PBEsol gives LaCuAl2Ga (space group I4mm) (+1.5% biaxial strain parallel to (001)) a lowest q = 0 optical phonon frequency ν_opt (minus sign if imaginary) of 102.4 1/cm. rev-vdW-DF2 predicts that ZrSSe (space group P3m1) (P = 3 GPa) has a volume of 22 Å^3/atom.